DFT results

1. In2SbP (space group I-42d, tetragonal): r²SCAN+rVV10 shifted to the HSE06 gap refractive index at 589 nm (across c) 4.15, refractive index at 589 nm (along c) 4.23
2. La6ScAg5 (space group Cmmm): r²SCAN (remark: metallic, and in good metals electrons carry most of the heat) bulk over shear modulus 3.11, longitudinal sound speed 3.18 km/s, transverse sound speed 1.51 km/s, mean sound speed 1.70 km/s, Debye temperature 166 K, minimum lattice thermal conductivity 0.37 W/(m K)